Simulation summary

With r2SCAN+rVV10, we obtain for OsN3F2 in P-1 an energy of formation of -0.7 eV per atom.
Calculations on PtCuBe2 in Fm-3m (spin-orbit: if heavy) with the bands' velocities (r2SCAN, with PBEsol's spin-orbit correction) yield a plasma energy in r2SCAN of 8.55 eV.